{"compound": "the gas-phase reaction AsH3 → AsH2 + H", "method": "PBE0-D3(BJ)", "As-H distance to the leaving ligand in the reactant [Å]": 1.518, "total Wiberg-Mayer bond order to the leaving ligand": 1.00, "relaxed force constant of the bond that breaks [N/m]": 284, "Bader charge on the leaving ligand in the reactant [e]": -0.27, "electronic dissociation energy to unrelaxed fragments [kJ/mol]": 320}